monoclinic V2O3(OH) (#6) was studied in r²SCAN+U, where its main component Vzz of the EFG tensor at H equals 3.48 ×10²¹ V/m², its EFG asymmetry parameter η at the H site equals 0.07, its magnitude of the H quadrupole coupling constant equals 0.240 MHz and its highest-frequency H NQR line equals 0.184 MHz.

orthorhombic NbPdPt6 (#69) was studied in r2SCAN, where its main component Vzz of the EFG tensor at Nb equals 5.13 ×10²¹ V/m², its EFG asymmetry parameter η at the Nb site equals 0.60, its magnitude of the Nb quadrupole coupling constant equals 39.7 MHz, its highest-frequency Nb NQR line equals 6.42 MHz, its main component Vzz of the EFG tensor at Pd equals 8.11 ×10²¹ V/m² and its EFG asymmetry parameter η at the Pd site equals 0.34.

Within r2SCAN, rhombohedral Ca2Rh3Al (#166) is found to have a main component Vzz of the EFG tensor at Al of -2.76 ×10²¹ V/m², an EFG asymmetry parameter η at the Al site of 0.00, a magnitude of the Al quadrupole coupling constant of 9.78 MHz and a highest-frequency Al NQR line of 2.93 MHz.

Within r2SCAN, orthorhombic MgAg6In (#38) is found to have a main component Vzz of the EFG tensor at Mg of -0.26 ×10²¹ V/m², an EFG asymmetry parameter η at the Mg site of 0.52, a magnitude of the Mg quadrupole coupling constant of 1.24 MHz, a highest-frequency Mg NQR line of 0.356 MHz, a main component Vzz of the EFG tensor at In of 0.70 ×10²¹ V/m² and an EFG asymmetry parameter η at the In site of 0.28.

Within r2SCAN, monoclinic Cu5Sn2S7 (#5) is found to have a main component Vzz of the EFG tensor at Sn of 9.14 ×10²¹ V/m² and an EFG asymmetry parameter η at the Sn site of 0.05.

Within r2SCAN, CaPd2Ga2 (P4/nmm) is found to have a main component Vzz of the EFG tensor at Ca of 1.11 ×10²¹ V/m², an EFG asymmetry parameter η at the Ca site of 0.00, a magnitude of the Ca quadrupole coupling constant of 1.10 MHz and a highest-frequency Ca NQR line of 0.236 MHz.

monoclinic YMg11Ni (#12) was studied in r2SCAN, where its main component Vzz of the EFG tensor at Y equals -0.74 ×10²¹ V/m², its EFG asymmetry parameter η at the Y site equals 0.63, its main component Vzz of the EFG tensor at Ni equals -0.66 ×10²¹ V/m², its EFG asymmetry parameter η at the Ni site equals 0.71, its magnitude of the Ni quadrupole coupling constant equals 2.59 MHz and its highest-frequency Ni NQR line equals 1.40 MHz.

Within r2SCAN, LaIn5Al (P4/mmm) is found to have a main component Vzz of the EFG tensor at La of -0.55 ×10²¹ V/m², an EFG asymmetry parameter η at the La site of 0.00, a magnitude of the La quadrupole coupling constant of 2.76 MHz, a highest-frequency La NQR line of 0.591 MHz, a main component Vzz of the EFG tensor at Al of -0.22 ×10²¹ V/m² and an EFG asymmetry parameter η at the Al site of 0.00.

tetragonal Mg4TeSe2S (#115) was studied in r²SCAN+rVV10, where its main component Vzz of the EFG tensor at Te equals 9.90 ×10²¹ V/m², its EFG asymmetry parameter η at the Te site equals 0.00, its main component Vzz of the EFG tensor at Se equals -0.85 ×10²¹ V/m², its EFG asymmetry parameter η at the Se site equals 0.91, its main component Vzz of the EFG tensor at S equals -2.28 ×10²¹ V/m² and its EFG asymmetry parameter η at the S site equals 0.00.

C14 Laves phase KAu2 (P63/mmc) was studied in r2SCAN, where its main component Vzz of the EFG tensor at K equals -0.75 ×10²¹ V/m², its EFG asymmetry parameter η at the K site equals 0.00, its magnitude of the K quadrupole coupling constant equals 1.09 MHz and its highest-frequency K NQR line equals 0.544 MHz.

trigonal RbY(SeO4)2 (#164) was studied in r2SCAN, where its main component Vzz of the EFG tensor at Se equals -7.30 ×10²¹ V/m² and its EFG asymmetry parameter η at the Se site equals 0.00.

Within r²SCAN+rVV10, trigonal hafnium tungstate (HfW2O8) (#164) is found to have a main component Vzz of the EFG tensor at Hf of 4.91 ×10²¹ V/m², an EFG asymmetry parameter η at the Hf site of 0.00, a magnitude of the Hf quadrupole coupling constant of 400 MHz, a highest-frequency Hf NQR line of 85.7 MHz, a main component Vzz of the EFG tensor at W of 4.46 ×10²¹ V/m² and an EFG asymmetry parameter η at the W site of 0.00.